Simulation summary

- isolated Mg adatom at the B-type step (triangular microfacet) on Pd(111): transition-state theory on RPBE with PBEsol's prefactor (remark: the same calculation in r2SCAN+rVV10 missed its lab check on barriers; the slab's magnetism may be an artefact) rate per path of descending the step by a hop (25 °C) 1400 s⁻¹, rate per path of descending the step by a hop (100 °C) 100000 s⁻¹, rate per path of descending the step by a hop (250 °C) 1.5e+07 s⁻¹, rate per path of descending the step by a hop (400 °C) 2.3e+08 s⁻¹
- reaction IrCp(CO)2(g) → Ir(s) + 5/2 C2H2(g) + 2 CO(g): RPBE//rev-vdW-DF2 (remark: this method missed its lab check, putting depositions too far uphill) electronic reaction energy 6.08 eV, reaction free energy with each gas at 1 bar (200 °C) 3.13 eV, reaction free energy with each gas at 1 bar (300 °C) 2.58 eV, reaction free energy with each gas at 1 bar (400 °C) 2.04 eV
- a C dangling bond (backed by three C, a C on a Si site of the top layer) with added S near the interface of SiO2 on the polar faces of 4H-SiC (model 4), 1.1 Å into the 4H-SiC from interface 1, the Si face, (0001), of 4H-SiC against SiO2: DFT-HSE06 (remark: one site in one model; shallow levels aren't counted; a lower structure may be missing; a nearby site is lower; a lower state of another sort isn't counted; its depth differs with its charge) stable charge with the Fermi level at the VBM of 4H-SiC 1 e, stable charge with the Fermi level at the CBM of 4H-SiC -1 e
- bixbyite indium(III) oxide, Os substitutional on In (Os$_\text{In}$), charge +1, spin 1, on the In site with 6 O at a mean 2.18 Å, about Ci symmetry, nucleus: In with 6 O at 2.11 to 2.22 Å, 3.83 Å from the atom with the most spin, mean of 2 alike: PBEsol on HSE06 geometries quadrupole coupling eQVzz/h of ¹¹⁵In -136 MHz, net spin on the atom (in its Voronoi cell) 0.004 electrons
- a (001) superlattice of perovskite SrTiO3 and SrZrO3, 2 and 2 cation planes in turn, stress-free, space group Pmc21: DFT-PBEsol (remark: not checked against measurements) lowest zone-center optical phonon (80-atom cell, no LO-TO splitting) 66 cm-1, highest zone-center optical phonon (80-atom cell, no LO-TO splitting) 800 cm-1
- silicon, S–Au complex (S$_\text{Si}$–Au$_\text{Si}$), charge +1, spin 1, about C3v symmetry, nucleus: Si with 4 Si at 2.35 to 2.36 Å, 5.93 Å from the atom with the most spin, mean of 6 alike: DFT-HSE06 (remark: the ground state is unsure; the isotropic part lacks core polarization) isotropic ²⁹Si hyperfine coupling a -11.1 MHz, axial ²⁹Si hyperfine coupling b (A∥ = a + 2b) -2.35 MHz
- hydroxylated α-cristobalite SiO$_{2}$(101) (single silanols, 4.9 OH/nm²), Al atom (in C3H11AlNO3; bonded to H, O and N, and to O of the surface) of the adsorbed product of the step O-AlH2(NMe3)* + O3 → O-AlH(NMe3)(OOOH)* (earlier: AlH3(NMe3) binds at O-H and loses H as H2), adsorbate coverage of 0.61 per nm²: HSE06 ΔSCF on r2SCAN+rVV10 geometries (remark: not checked against measurements; the product may have lower forms) core-level Al 2p3/2 binding-energy shift (relative to Al bonded to 3 H and N in gaseous AlH3(NMe3)) 1.56 eV
- cubic diamond (carbon), Sc at a substitutional site (Sc$_\text{C}$), charge 0, spin 1/2, about Cs symmetry, nucleus: Sc with 12 C at 1.86 to 2.64 Å, part of the defect, 1.86 Å from the atom with the most spin: DFT-HSE06 net spin on the atom (in its Voronoi cell) 0.114 electrons, net s spin on the atom (in its PAW sphere) -0.001 electrons, net p spin on the atom (in its PAW sphere) 0.065 electrons, net d spin on the atom (in its PAW sphere) 0.154 electrons